Computed values

Within scalar-relativistic r2SCAN, an isolated neutral Cd–Ba atom pair (positive sign corresponds to δ+ on Ba, lowest electronic state obtained) is found to have a dipole moment with the atoms 0.8 Å apart of -1.78 D, a dipole moment with the atoms 0.9 Å apart of 0.05 D, a dipole moment with the atoms 1 Å apart of 2.63 D, a dipole moment with the atoms 1.1 Å apart of 4.48 D, a dipole moment with the atoms 1.2 Å apart of 5.77 D and a dipole moment with the atoms 1.3 Å apart of 6.68 D. the second transition state in the aqueous cleavage of the Si-O bond of Si(OH)F2-OSiH3 (a cluster model of SiO2) by H2O2 (keeping its O-O bond) (3 further explicit waters, etchant at 1 mol/L, associative path; at this point: H transfer) was studied in ωB97M-V/SMD//B3LYP-D4, where its Wiberg bond index of the Si–O bond to the leaving group equals 0.43, its IAO net charge q(Si) of the central atom equals 1.97 e and its IAO charge on the leaving O equals -0.90 e. Within DFT-PBEsol, cubic AgCdSb (F-43m) (r2SCAN-optimized geometry) (remark: without dispersion, so weakly bound layers or chains may lie too far apart) is found to have a ballistic conductance per unit area across the (001) plane of 0.455 ×10¹⁵ S/m², a ballistic conductance per unit area across the (110) plane of 0.465 ×10¹⁵ S/m² and a ballistic conductance per unit area across the (111) plane of 0.482 ×10¹⁵ S/m². A Ga atom (bonded to 4 O; 3.33 Å from the defect) at an O vacancy holding one H (charge +1; as H on metal; the missing O was bonded to 2 In and 1 Ga; nearest metals Ga at 1.9 Å, In at 2.0 Å, In at 2.4 Å, Ga at 3.3 Å and Zn at 3.4 Å) in a-InGaZnO4 (cooling rate 3 K/ps) was studied in HSE06 on r2SCAN geometries (remark: such values missed their lab check; a learned potential made the glass), where its quadrupole interaction constant C_Q of the ⁷¹Ga nucleus equals -16.1 MHz. Within DFT-PBEsol, the band of the symmetric N-H stretch of hydrogen-bonded NH2 bonded to Si (one mode per cell) at the reacting site after the step N-H* + MoF6 → N-MoF5* + HF on β-Si3N4(0001) with 6.0 NH2 and 6.0 NH per nm² (1.5 nm² cell) (remark: the product may have lower forms) is found to have an average length of the bonds undergoing the stretching vibration of 1.025 Å. Within DFT-r2SCAN, GaN (wurtzite), La content 8.33% of cation sites ((0001) thin film under +1% biaxial strain, one quasirandom Ga44La4N48 supercell) (remark: the same calculation in r2SCAN+rVV10 missed its lab check) is found to have an ε_∞,⊥ of 5.89 and an extraordinary component of the high-frequency dielectric tensor, E ∥ c of 5.94. Within DD-r2SCAN, substitutional chlorine on the phosphorus site (Cl_P) in GaP (gallium phosphide) (lowest formation energy configuration for each q) (remark: not checked against measurements) is found to have a relaxation volume in charge state 0 of 4.9 Å³, a minimum dE_f/dε over defect orientations for biaxial tensile strain in the (001) plane, charge state 0 of -107 meV/%, a largest (most positive or least negative) strain derivative of the formation energy among defect orientations, (001) biaxial tension, q = 0 of 119 meV/%, a strain derivative of the defect formation energy for uniaxial stress along [110] (tensile strain positive), charge state 0, minimum over defect orientations of -53 meV/% and a strain sensitivity of the defect formation energy under [110] uniaxial tensile stress, signed maximum over orientations (q = 0) of 128 meV/%. Within rev-vdW-DF2, an ordered monolayer of the phosphonic acid C11H25O3P (R-PO(OH)2 → RPO3H* + ½ H2, R = undecyl) on adsorbate-free Mo(110) surface (surface density 4.77 molecules per nm², 1 in each cell) (remark: this kind of calculation missed its lab check; such changes were mostly too negative) is found to have a work function shift relative to the uncoated surface of -2.70 eV.